First-principles data

Calculations on rhombohedral yttrium oxyfluoride (space group R-3m) (-2.4% equibiaxial strain in (0001)) with GGA-PBEsol yield a mean electron effective mass of 1.31 m_e. Calculations on HfTa3 (space group Cmmm) with WC yield a density of states within about 0.2 eV of the Fermi level of 1.470 states/eV per atom.